ordered AlAs0.5Sb0.5 (R3m, no. 160) by PBE+D3 (remark: without LO-TO splitting) => ω_max(Γ) 356 cm⁻¹